Simulation summary

HSE06 run on Al3Hf3Pd2Rh, (10-10) thin film, with a thickness of about 12 Å, orientation given in the ordered crystal's own axes finished: work function = 4.0 eV
r2SCAN run on ScBiS2 [C2/c], (010) surface, 3.6 Å film finished: work function = 5.1 eV
r2SCAN run on Cu2InLu2(100) [P4/mbm], slab thickness = 10.9 Å finished: work function = 3.4 eV
HSEsol run on AlCZr2(11-20) [R-3m], slab thickness = 6.6 Å finished: work function = 3.1 eV